{"compound": "alpha-cristobalite SiO2 (101) surface carrying 4.9 × 10¹⁴ single silanols/cm²", "system": "band of the O-H stretch of hydrogen-bonded OH bonded to Si (the lower in wavenumber of 2 such; one mode per cell) at the reacting site after the step Ru(chd)(CO)3 → Ru(chd)(CO)2* + CO (chd = 1,3-cyclohexadiene), 1.6 nm² cell", "method": "r2SCAN+rVV10", "remark": "not checked against measurements; the product may have lower forms", "integrated IR absorption intensity per cell, polarised along the surface normal [km/mol]": 150}
{"compound": "OH-terminated amorphous InGaZnO4 (6.9 OH nm⁻²)", "system": "band of the bend of OH bonded to Ga (the lower in wavenumber of 2 such; one mode per cell) at the reacting site after the step O-GaMe2* + H2O → O-GaMe(OH)* + CH4 (earlier: GaMe3 binds at O-H and loses Me as CH4), 1.2 nm² cell", "method": "rev-vdW-DF2", "remark": "not checked against measurements; one small patch, and a learned potential made the glass; the product may have lower forms", "integrated IR absorption intensity per cell, polarised along the surface normal [km/mol]": 10}
{"compound": "bare β-Si3N4(0001)", "system": "band of the rock of CH3 bonded to N (mixed with the antisymmetric deformation of CH3 bonded to N; the highest in wavenumber of 3 such; one mode per cell) at the reacting site after the step SiMe3(NMe2) → SiMe3* + NMe2*, 1.5 nm² cell", "method": "rev-vdW-DF2", "remark": "not checked against measurements; the product may have lower forms", "integrated IR absorption intensity per cell, polarised along the surface normal [km/mol]": 18}
{"compound": "Mo(110) (clean)", "system": "band of the in-plane vibration of H bonded to three Mo (mixed with the up-and-down vibration of H bonded to three Mo; the higher in wavenumber of 2 such; one mode per cell) at the reacting site after the step N2H4 → NHNH2* + H* (N2H4 dissociates at a bond to H), 1.1 nm² cell", "method": "rev-vdW-DF2", "remark": "not checked against measurements; the product may have lower forms", "integrated IR absorption intensity per cell, polarised along the surface normal [km/mol]": 0.3}
{"compound": "OH-functionalized Si(111) surface with one group bonded to each top-layer Si", "system": "band of the Si-O stretch of OH bonded to Si (5 modes per cell) at the reacting site before the step O-H* + SiMe3(NMe2) → O-SiMe3* + HNMe2, 1.2 nm² cell", "method": "PBEsol", "remark": "not checked against measurements; an idealized termination; rough, from few k-points", "sum of the two in-plane components of the infrared intensity per cell [km/mol]": 59}
{"compound": "hydroxylated α-Al2O3(0001), with 15.3 bridging OH per nm²", "system": "band of the Hf-O stretch of OH bonded to Hf (mixed with the motion of the slab's own bonds; 3 modes per cell) at the reacting site before the step O-H* + O-Hf(OH)3* → (O)2Hf(OH)2* + H2O (earlier: HfCl4 binds at O-H and loses Cl as HCl, then H2O replaces the grafted group's Cl with OH, releasing HCl (three times)), 1.4 nm² cell", "method": "rev-vdW-DF2", "remark": "not checked against measurements; less sure, as it couples to atoms that were held", "integrated IR absorption intensity per cell, polarised along the surface normal [km/mol]": 46}
{"compound": "hydroxylated monoclinic HfO2(-111), with 2.3 terminal OH and 2.3 bridging OH per nm²", "system": "band of the Mo-O stretch of OH bonded to Hf and Mo (one mode per cell) at the reacting site after the step O-MoF5* + H2O → O-MoF4(OH)* + HF (earlier: MoF6 binds at O-H and loses F as HF), 1.3 nm² cell", "method": "PBEsol", "remark": "not checked against measurements; other bonds also changed, which the equation doesn't show; the product may have lower forms; rough, from few k-points", "sum of the two in-plane components of the infrared intensity per cell [km/mol]": 110}
{"compound": "Ru(0001) (clean)", "system": "band of the W-F stretch of F bonded to Ru and W (the higher in wavenumber of 2 such; one mode per cell) at the reacting site after the step WF6 → WF5* + F*, 1.0 nm² cell", "method": "PBEsol", "remark": "not checked against measurements; the product may have lower forms", "integrated IR absorption intensity per cell, polarised along the surface normal [km/mol]": 0.0}
{"compound": "clean β-Ga2O3(010) surface", "system": "band of the Hf-O stretch of O bonded to Ga and Hf (mixed with the Ga-O stretch of O bonded to Ga and Hf; one mode per cell) at the reacting site after the step HfCl4 → HfCl3* + Cl*, 1.4 nm² cell", "method": "rev-vdW-DF2", "remark": "not checked against measurements; other bonds also changed, which the equation doesn't show; the product may have lower forms", "integrated IR absorption intensity per cell, polarised along the surface normal [km/mol]": 70}